Calculated properties

| compound | space group | method | thermal expansion at 300 K (a) [ppm/K] | thermal expansion at 300 K (b) [ppm/K] | thermal expansion at 300 K (c) [ppm/K] | lab value |
|---|---|---|---|---|---|---|
| Zr₅Al₃C | P6₃/mcm | r2SCAN | 4.0 | 4.0 | 12.3 | - |
| Ruddlesden-Popper Ba2ZrO4 | I4/mmm | r2SCAN | 9.2 | 9.2 | 12.5 | - |
| wolframite InTaO4 | P2/c | r2SCAN | 5.2 | 3.5 | 3.6 | - |
| SrPtIn₂ | Cmcm | r2SCAN | 11.6 | 19.3 | 15.3 | - |
| pyrophanite (MnTiO3) | R-3 | r2SCAN+U | 6.9 | 6.9 | 11.6 | - |
| oP10-iron tetraboride | - | r2SCAN | 12.7 | 3.5 | 2.2 | - |
| Ta2Si | I4/mcm | r2SCAN | 5.8 | 5.8 | 5.1 | - |
| CaAl2Si2 | P-3m1 | r2SCAN | 8.5 | 8.5 | 15.2 | - |
| barium digermanate | Cmce | r2SCAN | 7.2 | 6.1 | 18.1 | - |
| Cu₂HgSnTe₄ | I4̄2m | r2SCAN+rVV10 | 10.6 | 10.6 | 7.0 | - |
| digallium pentatelluride | I4/m | r2SCAN+rVV10 | 13.2 | 13.2 | 9.7 | - |
| 8H-silicon carbide | - | r2SCAN | 2.4 | 2.4 | 2.5 | SiC (6H, P63mc): linear thermal expansion coefficient 4.5 10⁻⁶/K (in the basal plane, 300 to 1350 K), linear thermal expansion coefficient 4.7 10⁻⁶/K (along c) |
| L10-ordered MnGa | - | r2SCAN | 18.8 | 18.8 | 12.8 | - |
| Ag₂HgGeS₄ | I4̄2m | r2SCAN | 3.5 | 3.5 | 7.7 | - |
| hexagonal dinickel phosphide | - | r2SCAN | 8.7 | 8.7 | 29.0 | linear thermal expansion coefficient 15.05 10⁻⁶/K (300 to 1073 K) |
| titanium arsenide | P6₃/mmc | r2SCAN | 10.5 | 10.5 | 7.7 | - |